Calculated properties

Task: estimate the DFT (PBE) result for GaAlSb2 (R3m).
Answer: lattice parameter a 4.398 Å and c-axis length 21.54 Å

Q: What does DFT (PBE) give for monoclinic Ga<sub>2</sub>In<sub>3</sub>As<sub>3</sub>Sb<sub>2</sub> (Cm)?
A: The calculated gap between the highest occupied and lowest unoccupied levels is 0.000 eV.

Task: estimate the r2SCAN meta-GGA result for orthorhombic NbSbO<sub>5</sub> (Cmc2<sub>1</sub>) (remark: doubtful: it includes the strain energy of another functional's geometry).
Answer: heat of formation -2.13 eV per atom

Q: What does PBE+D3(BJ) give for a 2D sheet of monoclinic As<sub>2</sub>S<sub>3</sub> (P2<sub>1</sub>/c) (2L)?
A: The E<sub>vac</sub> − E<sub>CBM</sub> is 3.99 eV.

Task: estimate the DFT (PBEsol) result for orthorhombic NbTiSi<sub>4</sub> (Amm2).
Answer: heat of formation -0.59 eV per atom

Task: estimate the DFT (PBE) result for the trigonal Hg<sub>2</sub>SSe(11-20) surface (P3m1) (6.4 Å thick) (remark: doubtful: it includes the strain energy of another functional's geometry).
Answer: surface formation energy 0.13 J/m²

Q: What does r2SCAN meta-GGA give for a neutral In-on-P antisite defect (site 2 of 2) in trigonal In<sub>3</sub>P<sub>2</sub>As (P3m1) (24-atom host supercell, chemical potentials taken from the elemental phases) (remark: doubtful: it includes the strain energy of another functional's geometry)?
A: The ΔE<sub>f</sub> is 2.66 eV.

Q: What does DFT-LDA give for orthorhombic NiFe<sub>5</sub> (Cmmm)?
A: The electronic density of states near the Fermi level (within about 0.2 eV) is 0.770 states/eV per atom, the electron spin polarization in an energy window around E<sub>F</sub> is -60.98 % and the max. atomic spin moment m<sub>s</sub> is 2.697 μ_B.

Q: What does DFT (PBEsol) give for the trigonal Zn<sub>2</sub>MgO<sub>3</sub>(11-20) surface (P3m1) (9.7 Å thick)?
A: The E<sub>vac</sub> − E<sub>CBM</sub> is 4.06 eV.

Q: What does MS2 give for Ge substituting for Sb in Ag3SbSe3 (R3c) (1 in 4) (remark: doubtful: it includes the strain energy of another functional's geometry)?
A: The energy of substitution is 0.30 eV.

Task: estimate the DFT (PBEsol) result for the (110) surface of PtHgSn (F-43m) (4.5 Å film).
Answer: nearest-neighbor distance averaged over all atoms 2.725 Å, slab thickness between the outermost nuclei 2.734 Å and smallest interatomic separation 2.679 Å

Task: estimate the DFT (PBEsol) result for a Ta-for-Mo substitution in cubic AlRu<sub>2</sub>Mo (Fm-3m) (1-in-8 replacement).
Answer: lattice parameter a 6.064 Å, mean distance between the dopant and its 8 nearest neighbours 2.633 Å and ΔV/V (per-atom volumes) 0.412 %